First-principles data

With r2SCAN ΔSCF on r2SCAN+rVV10 geometries, we obtain for a surface Hf atom (bonded to 6 O, and to I of the adsorbate; 1.3 Å below the adsorbate-free surface's top heavy atom; one of 4 alike) beside reacted SiI4 (split into I3Si (on Hf and O) and I (on Hf)) on bare m-HfO2(-111) surface (adsorbed at an areal density of 0.76/nm²) (remark: its lab check passed, but had no case like this; other products may be lower; less sure for a transition metal in a compound) a Hf 4f7/2 chemical shift referenced to the substrate's own Hf 4f7/2 line of -0.07 eV, an initial-state part of BE(Hf 4f7/2) − BE(substrate Hf 4f7/2) of 0.02 eV and a screening component of the substrate-referenced hafnium 4f7/2 binding-energy shift of -0.09 eV.